At the DFT-r2SCAN level, a (001)-oriented NbCo surface [Pnma] (film thickness 5.0 Å) shows a work function of 4.07 eV.